Simulation summary

| formula | symmetry | method | result |
|---|---|---|---|
| monoclinic Rb<sub>2</sub>SnTe<sub>6</sub>U<sub>2</sub> | C2/m | r²SCAN+rVV10 shifted to the HSE06 gap | refractive index at 589 nm 1.78 |
| Cs2PdI2Br4 | I4/mmm | r²SCAN+rVV10 shifted to the HSE06 gap | refractive index at 589 nm 2.31 |
| triclinic Cl<sub>3</sub>PTl | P-1 | r²SCAN+rVV10 shifted to the HSE06 gap | refractive index at 589 nm 3.08 |
| monoclinic K<sub>3</sub>NaO<sub>8</sub>Tc<sub>2</sub> | C2/m | r²SCAN shifted to the HSE06 gap | refractive index at 589 nm 1.26; direct absorption coefficient at 589 nm 2.2 per μm |
| tetragonal I<sub>2</sub>Rb | I4/mmm | r²SCAN+rVV10 shifted to the HSE06 gap | refractive index at 589 nm 3.68; Δn(589 nm) 5.610 |
| monoclinic Cl<sub>6</sub>NaTe | C2/m | r²SCAN+rVV10 shifted to the HSE06 gap | refractive index n<sub>b</sub> at 589 nm 1.84; refractive index (589 nm, nearly ⊥ ab plane) 1.87; refractive index for 589 nm light polarised at an angle of 8° to the a-axis 2.13 |
| triclinic NiOSSn | P-1 | r²SCAN shifted to the HSE06 gap | refractive index for 589 nm light polarised at an angle of 20° to the a-axis 3.94; RI (λ = 589 nm, close to the ac-plane normal) 4.27; refractive index n for 589 nm light polarised at 19° to the c axis 4.87 |
| Li4SnOsO6 | C2 | r²SCAN shifted to the HSE06 gap | RI at 589 nm (along a) 1.75; RI (λ = 589 nm, ⊥ ab plane) 1.89; refractive index n<sub>b</sub> at 589 nm 2.68 |